Simulation summary

SnZn4Sr2Ge3 (P-4m2) | r2SCAN | real relative permittivity (n² − k²) at 633 nm 11 | Im(ε) at 633 nm 20
Sn2CuZr6 (P-62m) | r2SCAN | average QTAIM atomic volume of Zr 18.7 Å^3 | average QTAIM atomic volume of Cu 22.5 Å^3 | average QTAIM atomic volume of Sn 30.7 Å^3
RuNiLi4O6 (C2) | r2SCAN+U | largest local spin moment inside an integration sphere 1.50 μ_B
WVB2 (Pmc2_1) | r2SCAN | ε2 at 0.5 eV excluding the intraband (Drude) term 85 | ε2 at 0.75 eV excluding the intraband (Drude) term 49 | ε2 at 1 eV excluding the intraband (Drude) term 32 | ε2 at 1.25 eV excluding the intraband (Drude) term 28 | ε2 at 1.5 eV excluding the intraband (Drude) term 19 | ε2 at 2 eV excluding the intraband (Drude) term 21
IrPrGe2 (Immm) | r2SCAN | average QTAIM atomic volume of Pr 19.7 Å^3 | average QTAIM atomic volume of Ir 22.8 Å^3 | average QTAIM atomic volume of Ge 18.9 Å^3
Ga3Ru4Ge (Pmmm) | r2SCAN | elastic tensor component C11 351 GPa | elastic tensor component C12 164 GPa | elastic tensor component C13 163 GPa | elastic tensor component C22 358 GPa | elastic tensor component C23 156 GPa | elastic tensor component C33 357 GPa
Cu4Li3F12 (Im-3) | r2SCAN | occupation n_3d per Cu atom 9.0 | band center ε_3d − EF of occupied Cu states -3.01 eV | occupation n_2p per F atom 5.7 | band center ε_2p − EF of occupied F states -4.44 eV
InPtPd3 (P-1) | r2SCAN | nearest-neighbour Pt–Pt distance 2.75 Å | nearest-neighbour Pd–Pd distance 2.77 Å | NN Pd–In separation 2.79 Å
Ga2CaI6 (R3) | r2SCAN+rVV10 | elastic tensor component C15 2.6 GPa
PdMn2Cl8 (C2/m) | r2SCAN+U+rVV10 | average net Bader charge per Mn atom 1.56 e | average net Bader charge per Pd atom 0.73 e | average net Bader charge per Cl atom -0.48 e
Ga2Mg3Ba2 (C2/m) | r2SCAN | density of states at the Fermi energy 0.46 per eV per atom
Zr2I5Cl (Amm2) | r2SCAN+rVV10 | NN Zr–Cl separation 2.55 Å | NN Zr–I separation 2.88 Å
AlGa4Cu3La2 (P-4m2) | r2SCAN | unscreened free-carrier plasma energy ħω_p 4.75 eV | minimum principal-axis bare plasma energy ħω_p,min 3.75 eV | energy of the lowest-lying plasmon 13.55 eV | plasmonic quality factor −ε1/ε2 at 633 nm 0.09 | absorptance averaged over the solar spectrum in the opaque limit 41 % | fraction of daylight transmitted by a 10-nm-thick film 27 %
Tl3PaSn2S6 (C2/m) | r2SCAN+rVV10 | electron effective mass for density of states calculations 8.0 m₀ | electron effective density of states (Nc) at 300 K 5.6e+20 cm⁻³ | energy separation to the next conduction band 0.07 eV | hole effective mass 0.76 m₀ | mh* (DOS) 2.5 m₀ | effective DOS Nv (T = 300 K) 9.8e+19 cm⁻³
AlIr2YCa (Imm2) | r2SCAN | ε2 at 3 eV excluding the intraband (Drude) term 12 | ε2 at 5 eV excluding the intraband (Drude) term 5.7
CsCl-type zirconium cobalt | r2SCAN | local magnetic moment on Zr -0.22 μ_B | local magnetic moment on Co 1.50 μ_B